Cd3TeS2 [Cmc21], +2.4% [100] uniaxial strain | PET-OMAD-S (machine-learned potential) | V/N 28 Å3/atom
Hf8C3N3 [C2/m] | PBEsol | V/N 13 Å3/atom
CdSn5O6 [P4mm] | vdW-DF-C09 | V/N 17 Å3/atom
In4AsSb3 [Amm2] | PBE+D3(BJ) | V/N 34 Å3/atom